DFT results

Compound; Space group; Theory; Lattice constant a [Å]
CaGd2O4; Fd-3m, No. 227; DFT-PBEsol; 9.665